formula	symmetry	functional	result
La3Fe4Si4	I-43m, cubic	r²SCAN	electrons per atom (filled shells, La 5d) 2.3; band centre from the Fermi level (filled shells, La 5d) -2.73 eV; electrons per atom (filled shells, La 4f) 0.2; band centre from the Fermi level (filled shells, La 4f) -1.65 eV; electrons per atom (filled shells, Fe 3d) 6.8; band centre from the Fermi level (filled shells, Fe 3d) -2.46 eV
La4CoSn8	Pmm2, orthorhombic	r²SCAN	elastic constant (C11) 122 GPa; elastic constant (C12) 38.9 GPa; elastic constant (C13) 37.7 GPa; elastic constant (C22) 104 GPa; elastic constant (C23) 42.7 GPa; elastic constant (C33) 59.4 GPa
Co2GaGe	P4/mmm, tetragonal	r²SCAN	mean spins with what they induce (Co) 0.72 μB
ZrCuP2	P4/nmm, tetragonal	r²SCAN	formation energy -0.85 eV per atom
AuTe2Cl	Cmcm, orthorhombic	r²SCAN+rVV10	reflectance (450 nm) 46 %; reflectance (550 nm) 50 %; reflectance (633 nm) 48 %; reflectance (650 nm) 47 %
BaAgAuGeS4	C2, monoclinic	r²SCAN+rVV10	elastic constant (C44) 13.6 GPa; elastic constant (C55) 17.1 GPa; elastic constant (C66) 14.0 GPa; elastic constant (C15) -17.9 GPa; elastic constant (C25) -0.9 GPa; elastic constant (C35) -12.4 GPa
La4Ni3Cu	Pmm2, orthorhombic	r²SCAN	volume 23.3 Å³ per atom
Nb3S4	C2/m, monoclinic	r²SCAN	shear modulus 65.9 GPa; Young's modulus 165 GPa; Poisson ratio 0.25; density 5.36 g/cm³; hydrostatic bulk modulus 109 GPa; universal anisotropy index 0.36
LaYAg2Bi4	P4mm, tetragonal	r²SCAN+rVV10	field gradient's asymmetry (Ag) 0.55
Ag6NiF8	R-3	r²SCAN+U	effective density of valence states at 300 K 7.2e+20 per cm³; distance to the next valence band of its spin 0.00 eV; distance to the valence top of the other spin 0.07 eV
Ag2Ni2RhO6	C2/m, monoclinic	r²SCAN+U	magnetic moment 0.09 μB per atom
Ba3OTe2	Pnma, orthorhombic	r²SCAN+rVV10	electron mass (along b) 0.26 m_e; electron mass (along a) 0.52 m_e; electron mass (along c) 1.8 m_e